Calculated properties

compound	symmetry	system	measured	functional	theoretical lowest direct band-gap energy E_dir [eV]	strain energy per atom [meV/atom]	shear stress [GPa]
ferroelectric LiTaO3	R3c	+1.12% shear strain between [0001] and [11-20]	unstrained LiTaO3 (R3c): smallest direct gap = 4.9 eV (298 K)	HSE06	5.322	0.399	1.123